{"compound": "α-cristobalite SiO2(101) with 4.9 NH2 per nm²", "system": "etch step (*O)2SiF2 + H2O(g) → (*O)SiF2(OH) + *OH (H2O breaking the Si-O back bond; once the site has reacted with 1 HF), 1.63 nm² cell", "method": "HSE06-D3(BJ)//r2SCAN+rVV10", "remark": "not checked against measurements; the surface is metastable, as it has a lower form", "binding energy of the reactant to the surface (negative if bound) [eV]": -0.45, "product energy minus the sum of the isolated reactant energies [eV]": 0.14, "reaction energy at the most favourable site found (product relative to separated reactants) [eV]": -0.33}